Simulation summary

Formula; Space group; Functional; Calculated E_g [eV]
SnBa2S4; Pnma, #62; DFT-HSE06; 3.17
CaInS2Cl; P3m1; DFT-HSE06; 2.30
EuAg3MgIr3(SO4)8; C2/m; DFT-HSE06; 1.81
Sr8Ti7O24; P2_1/c, #14; r2SCAN+U; 1.54
CdMgBi2CaI2Br10; C2, #5; DFT-r2SCAN; 3.10
rocksalt LaP; Fm-3m, #225; DFT-HSE06; 0.15
MgCrO4; R-3c; r2SCAN0; 5.05
LuY3S6; P21/m; DFT-HSE06; 1.50
Be15Al4O21; Cm; DD-RSH-CAM; 10.94
Cs11Sb3O13; P1, #1; DFT-HSE06; 2.15
W6TaRbS14; P-6, #174; DFT-HSE06; 2.26
In3YSe6; R3, #146; r2SCAN+rVV10; 0.85